DFT results

formula; system; functional; remark; result
the reaction Ru(acac)3* → Ru(acac)2* + acac* on Ru(10-15) precovered with 1.2 acac per nm²; 1.69 nm² cell, acac: acetylacetonate; harmonic transition-state theory on optB88-vdW//rev-vdW-DF2; "the same calculation in rev-vdW-DF2 missed its lab check on clean surfaces' barriers; the barrier may be far too high, as the path may not begin at the reactant's lowest pose; may be too fast, as any rise to the separated fragments isn't counted"; "log10 of the forward rate coefficient in s⁻¹ at 200 °C 8.8; log10 of the forward rate coefficient in s⁻¹ at 300 °C 9.7; log10 of the forward rate coefficient in s⁻¹ at 400 °C 10.3; log10 γ (reaction probability per gas-phase collision with the surface, no blocking by the layer, 300 °C) 0.0"
gaseous Co((CH3)3CNH)Cl; -; ωB97M-V//ωB97X-D3(BJ); -; ground-state spin multiplicity 4
atomic Cl adsorbed on Ni/Si-terminated NiSi(111) precovered with 0.6 iPr-dad per nm²; 1.54 nm² cell, iPr-dad: 1,4-diisopropyl-1,4-diazabutadiene; RPBE//rev-vdW-DF2; the same calculation in rev-vdW-DF2 missed its lab check on clean surfaces; adsorption energy (negative values indicate binding) -3.49 eV
the reaction SiI* → I* + Si* on Si/Ti-terminated Ti5Si3(0001); -; rev-vdW-DF2; "not checked against measurements; the program warned about an electronic state"; energy of reaction with all species adsorbed separately -1.39 eV
wurtzite-structure ZnS with 50% of its cation sites occupied by Cd; stress-free, Zn24Cd24S48 SQS supercell, one configuration; GGA-PBEsol; not checked against measurements; thickness-mode electromechanical coupling coefficient kt² 1.0 %
MgAl2O4 (amorphous); reaction Mg-O + HF → Mg-F + H-O of one molecule with one Mg-O bond, at one 2.01 Å bond chosen for a low-lying TS, where the attacked Mg has 5 O neighbors and the leaving O has 2 Al and 1 Mg, at 98° and 151° to the bond; transition-state theory on r²SCAN+rVV10; "not checked against measurements; a learned potential made the glass; other bonds change too; the search is unsure in glasses with a metal; includes the molecule's move from another atom, where it may react more easily; the attacked bond doesn't fully break; no tunnelling or back reaction"; "log10(k/s⁻¹) at 400 °C, with the molecule already next to the bond 11.7; log10(k/s⁻¹) at 900 °C, with the molecule already next to the bond 12.1"
Si(001) surface with a 2×1 surface unit cell and Br termination; neutral N atom on Si's site, surface cell area 2.36 nm²; HSE06-D3(BJ)//r²SCAN+rVV10; "r2SCAN+rVV10 missed its lab check; includes a rearrangement of the surface"; "E(layer 3, between dimer rows) − E(layer 9) 0.24 eV; E_seg, 9th → 3rd layer, under a dimer row (negative if favorable) -0.45 eV; segregation energy from layer 9 to layer 4 (between dimer rows), negative if favorable 0.22 eV; ΔE_seg (L9 → L4, sub-dimer-row site), <0 favourable -0.31 eV; E_seg, 9th → 6th layer (negative if favorable) 0.01 eV"
amorphous SiO2 slab bearing 4.1 OH per square nanometer of surface; loss peak (mostly the bend of OH bonded to Si) in the infrared difference spectrum (after less before, reacting groups only, field normal to the surface, 20 cm-1 line width) of the step O-H* + SiH3(NiPr2) → O-SiH3* + HNiPr2, 1.5 nm² supercell; r²SCAN+rVV10; "not checked against measurements; one small patch, and a learned potential made the glass; the product may have lower forms"; magnitude of the negative IR difference peak per cell, as the intensity of one line of equal height 11 km/mol
Ge in place of one Si atom 5.4 Å below the Si-terminated C49-TiSi2(021) surface; axes a < c < b; r²SCAN+rVV10 on rescaled rev-vdW-DF2 geometries; "the same calculation in rev-vdW-DF2 missed its lab check on pure metals; the real surface would probably be partly covered by its own adatoms"; reaction energy ΔE for host + Ge(s) → Ge-substituted host + Si(s) 0.26 eV
Ir(111)/Pca2_1-Hf0.5Zr0.5O2(111)/Ir(111) junction in short circuit; 6 cation planes thick, ordered alloy, fcc Ir strained to fit the film, abrupt single-domain model, polarization counted from cubic fluorite, with 1 O added for each outermost cation at its top interface, polarized away from the top interface; r²SCAN+rVV10; not checked against measurements; bulk-normalized out-of-plane polarization at the film's midplane 61 %
gas-phase dissociation MnCp(CO)(CNMe) → Mn(CO)(CNMe) + Cp; CNMe: methyl isocyanide; B2GP-PLYP-D3(BJ)//ωB97X-D3(BJ); "not checked against measurements; a ground state's spin is unsure; spin-contaminated"; bond strength (BDE, 0 K) 3.54 eV
all-amorphous HfO2-on-SiO2 stack; "Hf atom (bonded to 1 H at 1.83 Å and 6 O at 2.05 to 2.38 Å; bonded to the added H; 0.1 Å into the amorphous SiO2 from the interface) at interstitial H (charge -1; 1.8 Å into the amorphous SiO2 from the interface) in a stack"; PBEsol ΔSCF on HSE06 geometries; "atoms' shifts narrowly missed their lab check; one small model of the interface; the frozen core made Hf's shifts 21% too large in test molecules"; "Hf 4f core-level shift relative to the same atom in the defect-free structure -0.83 eV; ΔEB^initial(Hf 4f) vs. the same atom without the defect -0.83 eV; Hf 4f chemical shift due to final-state effects, relative to the same atom in the defect-free system 0.00 eV"